Calculated properties

Hf7TiZn2Ge2C4 [Aem2] (far pair) was studied in r²SCAN+SOC, where its D(E) averaged from about 0.4 eV below to about 0.4 eV above EF equals 0.405 states/eV per atom.
Within PBEsol, MgCd2CuO4 [Cmmm] is found to have a formation energy from the elements of -1.24 eV/atom.
A neutral Sr vacancy in SrSnS2F [P4/nmm] (40-atom cell, from the pure elements) was studied in HSE06 (remark: doubtful: it includes the strain energy of another functional's geometry), where its formation energy equals 8.38 eV.
Within PBEsol+DMFT, Ir2Co4Pt [C2] is found to have a largest paramagnetic-state d-shell local moment at long times of 1.014 μ_B, a maximum short-time (τ = 0) d-shell moment of 1.712 μ_B and an effective mass enhancement of 2.062.